film of LaRhO<sub>3</sub>(001) on tetragonal BaTiO<sub>3</sub>(110) / r2SCAN+rVV10 / ideal work of separation: 3.07 J/m2 / d<sub>min</sub> (film–substrate): 1.98 Å / interface dipole: -0.0505 eV
bilayer with WSSe on top of PdS<sub>2</sub> / r2SCAN+rVV10 with HSE06 band edges / band offset CBM(top layer) − CBM(bottom layer): 0.647 eV
film of In(101) on BaSnO<sub>3</sub>(110), coincidence cell 3 / r2SCAN+rVV10 / d<sub>min</sub> (film–substrate): 2.11 Å / interface dipole: -0.625 eV
film of MgCl<sub>2</sub>(0001) on BaF<sub>2</sub>(111) / r2SCAN+rVV10 / ideal work of separation: 0.181 J/m2 / d<sub>min</sub> (film–substrate): 3.07 Å / interface dipole: -0.168 eV
film of RbCl(100) on KBr(100), coincidence cell 2 / r2SCAN+rVV10 / ideal work of separation: 0.164 J/m2 / d<sub>min</sub> (film–substrate): 3.46 Å / interface dipole: -0.247 eV
SrF<sub>2</sub>(111) on top of GaS(0001), coincidence cell 2 / r2SCAN+rVV10 with HSE06 band edges / band offset VBM(film) − VBM(substrate): -3.48 eV / band offset CBM(film) − CBM(substrate): 3.32 eV
Fm-3m LiF(100) on I4/mmm OsAl2(001) / r2SCAN+rVV10 with HSE06 band edges / band offset VBM(film) − VBM(substrate): -6.92 eV / band offset CBM(film) − CBM(substrate): 3.90 eV
AgI(110) on top of CuNbO<sub>3</sub>(110), coincidence cell 2 / r2SCAN+rVV10 with HSE06 band edges / band offset VBM(film) − VBM(substrate): 0.515 eV / band offset CBM(film) − CBM(substrate): 0.550 eV
LiBr(110) on top of GdTaO<sub>4</sub>(001) / r2SCAN+rVV10 with HSE06 band edges (remark: 4f levels left out) / band offset VBM(film) − VBM(substrate): 0.727 eV / band offset CBM(film) − CBM(substrate): 1.26 eV
Pbcn Mo2C(010) on P2/c ScNbO4(010) / r2SCAN+rVV10 with HSE06 band edges (remark: this method failed a lab check: a barrier's change between two metals on one substrate) / Schottky barrier to the conduction band: 1.23 eV / Schottky barrier to the valence band: 3.90 eV
InF<sub>3</sub>(0001) covered by Ti<sub>6</sub>O(0001) / r2SCAN+rVV10 with HSE06 band edges (remark: this method failed a lab check: a barrier's change between two metals on one substrate) / Schottky barrier to the conduction band: 0.957 eV / Schottky barrier to the valence band: 5.48 eV
Ca<sub>5</sub>Si<sub>3</sub> contact to Si(001) / r2SCAN with HSE06 band edges / Schottky barrier to the conduction band: 0.614 eV / Schottky barrier to the valence band: 0.505 eV
polar orthorhombic ZrO<sub>2</sub>(100) on top of KCl(100) / r2SCAN+rVV10 with HSE06 band edges / band offset VBM(film) − VBM(substrate): -0.0696 eV / band offset CBM(film) − CBM(substrate): -1.16 eV
film of MgO<sub>2</sub>H<sub>2</sub>(0001) on CaZnF<sub>4</sub>(101) / r2SCAN+rVV10 / ideal work of separation: 0.761 J/m2 / d<sub>min</sub> (film–substrate): 1.59 Å / interface dipole: -1.56 eV
K(110) on ZrO2(−111) (baddeleyite structure) / r2SCAN+rVV10 / equilibrium interfacial distance d<sub>0</sub>: 1.86 Å
Fm-3m LaTe(100) on Fm-3m NaF(100), fit 2 / r2SCAN+rVV10 / d<sub>min</sub> (film–substrate): 2.73 Å / interface dipole: 1.88 eV
film of HfS<sub>2</sub>(0001) on cubic ZrO<sub>2</sub>(111), coincidence cell 2 / r2SCAN+rVV10 / ideal work of separation: 0.305 J/m2 / d<sub>min</sub> (film–substrate): 2.92 Å / interface dipole: 0.0225 eV
bilayer with MoO<sub>3</sub> on top of GaSe / r2SCAN+rVV10 with HSE06 band edges (remark: unreliable, as it has next to no gap) / band offset CBM(top layer) − CBM(bottom layer): -2.32 eV
ScTi<sub>14</sub>Re<sub>5</sub>OsB<sub>18</sub> (space group No. 6) / DFT (r2SCAN) / net spin moment: 0.0 μ_B/atom
LiCl(100) on top of InP(100) / r2SCAN+rVV10 with HSE06 band edges / band offset VBM(film) − VBM(substrate): -2.97 eV / band offset CBM(film) − CBM(substrate): 3.54 eV
film of body-centered cubic W(110) on YPO<sub>4</sub>(100), coincidence cell 2 / r2SCAN+rVV10 / d<sub>min</sub> (film–substrate): 2.11 Å / interface dipole: 0.843 eV
Fm-3m LiCl(100) on P21/c ZnAs2(100) / r2SCAN+rVV10 / ideal work of separation: 0.237 J/m2 / d<sub>min</sub> (film–substrate): 2.66 Å / interface dipole: -0.627 eV
Pt(001) on top of K-terminated KMgF<sub>3</sub>(001) / r2SCAN+rVV10 (remark: this method failed a lab check: a work of adhesion's change between two substrates) / ideal work of separation: 0.410 J/m2 / metal–substrate work of adhesion W<sub>a</sub> (not exceeding 2σ_metal): 0.410 J/m2 / equilibrium contact angle: 147 degrees
RuAl(110) on top of Sr-terminated SrZrO<sub>3</sub>(010) / r2SCAN+rVV10 (remark: this method failed a lab check: a work of adhesion's change between two substrates) / ideal work of separation: 0.990 J/m2 / metal–substrate work of adhesion W<sub>a</sub> (not exceeding 2σ_metal): 0.985 J/m2 / equilibrium contact angle: 129 degrees
Pt3Nb on amorphous Al2O3 / DFT (r2SCAN) (remark: a learned potential made the glass; this method failed a lab check: effective work function on HfO₂) / eWF: 4.90 eV
Mg7Zn8In5N5S15 (space group Pmc21) / DFT (r2SCAN) / rigidity modulus: 32 GPa / elastic modulus: 86 GPa
Cu<sub>3</sub>Au(111) on top of corundum-type Al<sub>2</sub>O<sub>3</sub>(11−20) / r2SCAN+rVV10 with HSE06 band edges / Schottky barrier to the conduction band: 3.43 eV
Zr3Te (space group I-4) / DFT (r2SCAN) / computed energy gap: 0.0 eV
cubic CuI(111)B on top of Ag<sub>2</sub>BaSnS<sub>4</sub>(100), coincidence cell 2 / r2SCAN+rVV10 with HSE06 band edges / band offset VBM(film) − VBM(substrate): 0.270 eV / band offset CBM(film) − CBM(substrate): 1.50 eV
P6222 NbSi2(10-10) on Fd-3m Ge(110), fit 2 / r2SCAN+rVV10 with HSE06 band edges (remark: this method failed a lab check: a barrier's change between two metals on one substrate) / Schottky barrier to the conduction band: 0.675 eV / Schottky barrier to the valence band: -0.00375 eV
P42/mnm ZnF2(100) on F-43m GaAs(110) / r2SCAN+rVV10 / ideal work of separation: 0.889 J/m2 / d<sub>min</sub> (film–substrate): 1.91 Å / interface dipole: 0.173 eV
Mg<sub>2</sub>Si(110) on top of BaSiN<sub>2</sub>(010) / r2SCAN+rVV10 with HSE06 band edges / band offset VBM(film) − VBM(substrate): 1.30 eV / band offset CBM(film) − CBM(substrate): -2.30 eV